Simulation summary

- Al2 As1 P1 (space group P-4m2, no. 115), uniaxially strained by +3% along [001]: PBE+D3(BJ) softest optical mode frequency at q = 0 (negative if unstable) 116.6 cm⁻¹, mean electronic dielectric constant ε_∞ 8.757